Computed values

Compound & Symmetry & Functional & Result \\
\hline
Ba4Co & Fdd2 & r2SCAN & volume 50.2 Å³/atom \\
rhombohedral Ca$_2$NiPdO$_6$ & R3 & HSE06 & theoretical band gap 2.74 eV \\
Co9AuSn2 & P-3m1 & PBEsol & volume 12.5 Å³/atom \\
monoclinic MoPt$_2$Se$_4$STe & Cm & BLYP & density of states within about 0.2 eV of the Fermi level 0.362 states/eV per atom \\